SiO₂-covered Si(111), Si atom (bonded to 1 H at 1.70 Å and 4 Si at 2.33 to 2.53 Å; bonded to the added H; 7.9 Å into the Si from the interface) at interstitial H (charge -1; 8.5 Å into the Si from the interface) in a stack by r²SCAN ΔSCF on HSE06 geometries (remark: atoms' shifts narrowly missed their lab check; one small model of the interface; the frozen core made Si's shifts 12% too large in test molecules) => core-level Si 2p binding-energy shift (relative to the mean line inside the Si without the defect) -0.52 eV